First-principles data

r2SCAN gives Hg2In3 [I-43d] an atomic volume of 27.8 A^3/atom.
r²SCANh gives Zn4Te3S [Pmc21] a static relative permittivity of 9.7.
crystal optics for second-harmonic generation (r²SCAN+rVV10's bands, shifted to HSE06's gap) predicts that La4Be5B11O27F [P1] (wavelength: 1064) has a walk-off angle ρ for the best phase-matched direction at 1064 nm of 0.5 degrees, a birefringence Δn at 1064 nm of 0.024 and a min. phase-matched λ2ω of 403 nm.
r²SCAN+rVV10 gives CsIn3Sb2Te2 [I-4m2] an E_form of -0.54 eV per atom.
HSE06 predicts that Ru2ZnGa4Ge [P42/m] has an atomic volume of 17.4 A^3/atom.
AMSET without the carriers' screening of phonons (r²SCAN's bands fitted to HSE06's, with spin-orbit coupling) predicts that CsNi2CoO6 [P-31m] (temperature: 600, bands: hse06, carriers: electrons, doping: 19) has a Seebeck coefficient calculated with AMSET at 600 K and an electron concentration of 10¹⁹ cm⁻³ of -565 uV/K, a peak n-type thermoelectric power factor S²σ at 600 K from AMSET of 3.1 μW/(cm K²), a peak n-type thermoelectric power factor S²σ at 600 K along the most favorable axis, from AMSET of 3.4 μW/(cm K²), an n-type power factor anisotropy at 600 K (AMSET, best-axis peak over worst-axis value at the same doping) of 1.2 and a peak n-type ZT at 600 K with an assumed lattice thermal conductivity of 0.18.
Measurements on ZnS (F-43m) find a bulk modulus of 78 GPa (cubic, 293 K, polycrystal average from single-crystal data). r2SCAN predicts that zincblende zinc sulfide has a bulk elastic modulus of 79 GPa.
r²SCAN+rVV10 gives Cs6Rb2Pd [Fm-3m] a net magnetization of 0.00 μ_B/atom.
r²SCAN+rVV10 gives CoRhIrS4 [Imma] an atomic volume of 16.9 A^3/atom.
HSE06 gives Mg2SbN3 [P42/mnm] a net magnetization of 0.00 μ_B/atom.
r²SCAN+rVV10 gives MgIrSbS3 [P21] a ρ of 6.37 g/cm³, an E_compound − E_competing phases of 222 meV atom⁻¹ and a cohesive energy per atom of 4.26 eV per atom.
r2SCAN predicts that Li7Sr3Mg3O3F13 [P4/nmm] has an E_form of -3.44 eV per atom.